Calculated properties

Calculations on B–O bond scission by F⁻(aq) in the B(OH)2–OSi(OH)3 cluster model of borosilicate glass (microsolvated by 4 extra waters, 1 mol/L etchant, associative route) with LC-ωPBE-D3(BJ)/SMD//B3LYP-D4 (remark: this method missed its lab check) yield a Gibbs free energy of association of the separated reactants into the reactant complex at 25 °C of 10.4 kJ mol⁻¹, a first transition-state free energy referenced to the reactants at infinite separation (boron–fluorine bond formation, 25 °C) of 23.7 kJ mol⁻¹, a ΔG of the adduct intermediate with respect to the separate reactants at 25 °C of -8.0 kJ mol⁻¹, a ΔG(isolated reactants → transition state 2) for cleavage of the B–O bond at 25 °C of 61.3 kJ mol⁻¹ and a Gibbs free energy of the product complex relative to the separated reactants at 25 °C of 3.4 kJ mol⁻¹.
With r2SCAN meta-GGA, we obtain for a Ga atom (bonded to 4 O; 3.48 Å from the defect) at an O vacancy with one H 2.8 Å away (charge -1; as H on metal; the missing O was bonded to 3 Ga; the metals nearest to the vacant site are Ga at 1.5 Å, Ga at 1.6 Å, Ga at 2.5 Å, Zn at 3.3 Å and Zn at 3.7 Å) in amorphous Ga-Zn oxide (Ga:Zn = 1:2) (remark: not checked against measurements; a learned potential made the glass; metals trap two of the electrons, and in HSE06 such forms are almost never as stable as charge +1; without the cell's charged background, about 0.2 eV higher per unit of positive charge; with the core hole its sign may differ) a Ga 1s binding energy shift in the initial-state approximation, relative to the Ga mean in the pristine film of 0.06 eV and an initial-state Ga 1s core-level binding energy shift relative to the same atom in the defect-free structure of 0.05 eV.
Calculations on the band of the Hf-Cl stretch of Cl bonded to Hf (the higher in wavenumber of 2 such; one mode per cell) at the reacting site after the step Ta-O-H* + HfCl4 → Ta-O-HfCl3* + HCl (earlier: TaCl5 binds at O-H and loses Cl as HCl, then H2O replaces the grafted group's Cl with OH, releasing HCl (four times)) on alpha-cristobalite SiO2 (101) surface carrying 4.9 × 10¹⁴ single silanols/cm² (supercell cross-section 1.6 nm²) with DFT (PBEsol) (remark: not checked against measurements; the product may have lower forms; less sure, as it couples to atoms that were held; rough, from few k-points) yield a total in-plane IR intensity per cell (both components added) of 15 km/mol.
With HSE06 ΔSCF on r2SCAN+rVV10 geometries, we obtain for a surface O atom (bonded to H and Hf, and to Hf of the adsorbate; accepting an H bond from O, donating an H bond to O; 2.3 Å below the adsorbate-free surface's top heavy atom) beside the adsorbed product of the step O-H* + O-Hf(C5H5)(NMe2)2* → (O)2Hf(C5H5)(NMe2)* + HNMe2 (earlier: HfCp(NMe2)3 binds at O-H and loses NMe2 as HNMe2) on a-HfO2 functionalized with OH at 6.7 groups/nm² (at a coverage of 0.84/nm²) (remark: its lab check passed, but had no case like this; one small patch, and a learned potential made the glass; the product may have lower forms) an O 1s core-level binding energy (CLBE, from the surface's pre-adsorption vacuum level, aligned to one measured peak) of 535.99 eV and an O 1s chemical shift referenced to the substrate's own O 1s line of 1.64 eV.